DFT results

Pr4O4S3 (space group Amm2, #38) by DFT-HSE06 → density 5.62 g/cm3, E_hull (compound itself excluded from the hull) 19 meV/atom